First-principles data

Calculations on AuCu5Sn4Bi2 (Cm) (-2.25% biaxial strain in the (001) plane, other dimensions held) with PBEsol yield a density of states within about 0.4 eV of the Fermi level of 0.362 states/eV per atom and a mean in-plane stress, positive in tension of -5.154 GPa.